First-principles data

r2SCAN meta-GGA gives an In atom (bonded to 4 O; to 5 O without the defect; 3.67 Å from the defect) at an O vacancy (charge +2; the missing O was bonded to 1 In and 2 Ga; nearest metals Ga at 1.6 Å, Ga at 2.1 Å, In at 2.3 Å, In at 3.3 Å and Zn at 3.6 Å) in amorphous InGaZnO4 quenched at 270 K/ps (remark: such values missed their lab check, which had only other elements; a learned potential made the glass; includes a lasting rearrangement of the glass) a nuclear quadrupole interaction constant C_Q(¹¹⁵In) of 235 MHz and a quadrupolar asymmetry parameter η_Q of 0.55.
HSE06 on r2SCAN geometries predicts that an In atom (bonded to 7 O; 3.51 Å from the defect) at an O vacancy holding two H (charge 0; as two H on metals; the missing O was bonded to 4 In; nearest metals In at 2.1 Å, In at 2.4 Å, In at 2.7 Å, In at 2.8 Å and In at 3.5 Å) in amorphous In2O3 (remark: such values missed their lab check, which had only other elements; a learned potential made the glass; includes a lasting rearrangement of the glass) has a nuclear quadrupole interaction constant C_Q(¹¹⁵In) of -55 MHz.
r2SCAN meta-GGA gives an In atom (bonded to 6 O; 3.70 Å from the defect) at interstitial H (charge +1; as a hydroxyl; nearest metals In at 2.5 Å, In at 2.6 Å, In at 2.7 Å, In at 2.9 Å and In at 3.0 Å) in amorphous In-Zn-O with In:Zn = 5:1 (remark: such values missed their lab check, which had only other elements; a learned potential made the glass) a nuclear quadrupole interaction constant C_Q(¹¹⁵In) of 210 MHz and a quadrupolar asymmetry parameter η_Q of 0.35.
HSE06 on r2SCAN geometries predicts that an In atom (bonded to 6 O at 2.09 to 2.35 Å) in amorphous InGaZnO_x (In/Ga/Zn molar ratio 3/1/2) (quenched structure 7, no defects) (remark: such values missed their lab check, which had only other elements; a learned potential made the glass) has a nuclear quadrupole interaction constant C_Q(¹¹⁵In) of -297 MHz.
r2SCAN meta-GGA predicts that an In atom (with a share of the trapped electrons; neighbours O at 2.12, 2.12, 2.20 and 2.30 Å; nearest metal In at 2.84 Å; 4.92 Å from the defect) at interstitial H (charge -1; as a hydroxyl; nearest metals In at 2.6 Å, In at 2.7 Å, In at 2.8 Å, In at 2.9 Å and In at 3.1 Å) in amorphous In-Ga-O with In:Ga = 3:1 (remark: such values missed their lab check, which had only other elements; a learned potential made the glass; it may ionize in a larger cell; metals trap two of the electrons, and in HSE06 such forms are almost never as stable as charge +1) has a nuclear quadrupole interaction constant C_Q(¹¹⁵In) of -189 MHz and a quadrupolar asymmetry parameter η_Q of 0.16.
LAK on r2SCAN geometries gives an In atom (bonded to 6 O; 2.80 Å from the defect) at interstitial H (charge +1; as a hydroxyl; nearest metals Zn at 2.3 Å, In at 2.6 Å, In at 2.7 Å, In at 2.8 Å and In at 2.8 Å) in amorphous In-Zn-O with In:Zn = 2:1 (remark: such values missed their lab check, which had only other elements; a learned potential made the glass) a nuclear quadrupole interaction constant C_Q(¹¹⁵In) of 200 MHz.
LAK on r2SCAN geometries gives an In atom (with a share of the trapped electrons; neighbours O at 2.09, 2.22, 2.23 and 2.31 Å; nearest metal In at 2.80 Å; 2.11 Å from the defect) at an O vacancy holding one H (charge -1; as H on metal; the missing O was bonded to 3 In; nearest metals In at 2.1 Å, In at 2.1 Å, In at 2.3 Å, In at 3.5 Å and Zn at 3.5 Å) in amorphous In-Zn-O with In:Zn = 1:5 (remark: such values missed their lab check, which had only other elements; a learned potential made the glass; it may ionize in a larger cell; metals trap two of the electrons, and in HSE06 such forms are almost never as stable as charge +1) a nuclear quadrupole interaction constant C_Q(¹¹⁵In) of -188 MHz and a quadrupolar asymmetry parameter η_Q of 0.85.
r2SCAN meta-GGA gives an In atom (bonded to 5 O at 2.11 to 2.22 Å) in amorphous In-Ga-Zn oxide (In:Ga:Zn = 2:1:1) (defect-free, quenched sample 5) (remark: such values missed their lab check, which had only other elements; a learned potential made the glass) a nuclear quadrupole interaction constant C_Q(¹¹⁵In) of -156 MHz and a quadrupolar asymmetry parameter η_Q of 0.79.
LAK on r2SCAN geometries gives an In atom (neighbours O at 2.11, 2.17, 2.25, 2.25 and 2.38 Å; H at 1.87 Å; nearest metal In at 3.23 Å; 1.8 Å from the defect) at an O vacancy holding one H (charge -1; as H on metal; the missing O was bonded to 4 In; nearest metals In at 1.8 Å, In at 2.0 Å, In at 2.6 Å, In at 2.8 Å and In at 3.4 Å) in amorphous InGaZnO_x (In/Ga/Zn molar ratio 4/1/1) (remark: such values missed their lab check, which had only other elements; a learned potential made the glass; it may ionize in a larger cell; metals trap two of the electrons, and in HSE06 such forms are almost never as stable as charge +1) a nuclear quadrupole interaction constant C_Q(¹¹⁵In) of -249 MHz and a quadrupolar asymmetry parameter η_Q of 0.11.
HSE06 on r2SCAN geometries gives an In atom (bonded to 6 O at 2.14 to 2.37 Å) in amorphous InGaZnO_x (In/Ga/Zn molar ratio 4/2/3) (quenched structure 1, no defects) (remark: such values missed their lab check, which had only other elements; a learned potential made the glass) a nuclear quadrupole interaction constant C_Q(¹¹⁵In) of 184 MHz.
HSE06 on r2SCAN geometries gives an In atom (bonded to 6 O at 2.07 to 2.23 Å) in amorphous In-Ga oxide (In:Ga = 2:1) (defect-free, quenched sample 2) (remark: such values missed their lab check, which had only other elements; a learned potential made the glass; the sign means little, as η is near 1) a nuclear quadrupole interaction constant C_Q(¹¹⁵In) of -168 MHz.
HSE06 on r2SCAN geometries predicts that an In atom (neighbours O at 2.08, 2.13, 2.13 and 2.13 Å; H at 1.83 Å; nearest metal In at 3.07 Å; 1.83 Å from the defect) at an O vacancy holding one H (charge +1; as H on metal; the missing O was bonded to 3 In; nearest metals In at 2.0 Å, In at 2.3 Å, In at 2.4 Å, In at 3.1 Å and In at 3.6 Å) in amorphous InGaZnO_x (In/Ga/Zn molar ratio 10/1/1) (remark: such values missed their lab check, which had only other elements; a learned potential made the glass) has a nuclear quadrupole interaction constant C_Q(¹¹⁵In) of 336 MHz and a quadrupolar asymmetry parameter η_Q of 0.45.